Computed values

Crystal  Case  Method  Remark  Isotropic ²⁹Si hyperfine coupling a [MHz]  Axial ²⁹Si hyperfine coupling b (A∥ = a + 2b) [MHz]
diamond cubic Si  (Te(Si)–Te(Si)) defect complex, charge +1, spin 1/2, about C3v symmetry, nucleus: Si with 4 Si at 2.35 to 2.36 Å, 4.49 Å from the atom with the most spin, mean of 3 alike  PBEsol on HSE06 geometries  probably depends on the cell's size; the isotropic part lacks core polarization  -21.0  -0.16